Calculations on chalcopyrite In0.5Al0.5As (space group I-42d, No. 122) with r2SCAN yield a net magnetic moment of 0.00 μB per atom.
With HSE06, we obtain for Pb6Cu2S7 (space group R-3, No. 148) a calculated band gap of 1.35 eV.
With r2SCAN, we obtain for NaCuNb2S4 (space group P21/m) a net magnetic moment of 0.00 μB per atom.
With r2SCAN+rVV10, we obtain for Al3PS3 (space group Pmn2_1, No. 31) a net magnetic moment of 0.00 μB per atom.
Calculations on DyAsTe (space group P4/nmm) with r2SCAN yield a density of 8.09 g/cm³, an energy above competing phases of 47 meV/atom and a states at Fermi level of 0.31 per eV per atom.
With r2SCAN, we obtain for a neutral O vacancy in Ag8Ru8O27 (space group C222) (O-rich) a formation energy of 0.29 eV.
With PBE0, we obtain for Ba31O30(OH)Br (space group Cm) a calculated band gap of 4.20 eV.
With r2SCAN, we obtain for the (110) surface of IrPt3Si2 (space group P-4m2) a work function of 5.11 eV.
With r2SCAN, we obtain for Cs2AgVS4 (space group Fddd, No. 70) a calculated least direct gap of 1.79 eV.
With r2SCAN, we obtain for GdHf3Ti7PO24 (space group P1, No. 1) a calculated band gap of 3.45 eV.
Calculations on a (001)-oriented Y2AcSe4 surface (space group Cmcm, No. 63) with r2SCAN yield a surface energy of 0.62 J/m².
With r2SCAN, we obtain for Ba20OTe19 (space group P-1, No. 2) a shear modulus of 17 GPa and a Young's modulus of 42 GPa.
With HSEsol, we obtain for MgAg7BeIn23As16Se16 (space group P-42m) a volume of 27.0 Å³ per atom.
Calculations on the (01-12) surface of Fe8Ga (space group R-3) with r2SCAN yield a surface energy of 2.39 J/m².
Calculations on CsZr3Ta6N12 (space group P-31m, No. 162) with r2SCAN yield a mean surface energy of the equilibrium shape of 0.46 J/m², a share of the equilibrium shape on its main form of face of 56 %, a flatness of the equilibrium shape of 2.31, an elongation of the equilibrium shape of 1, a sphericity of the equilibrium shape of 0.76 and a formation energy of a 5 nm particle of -1.120 eV per atom.
Calculations on Ag15InAl16Te8S24 (space group P1, No. 1) with r2SCANh yield a calculated least direct gap of 2.06 eV, a calculated band gap with spin-orbit coupling of 1.91 eV, a density of 4.34 g/cm³ and an energy above competing phases of 79 meV/atom.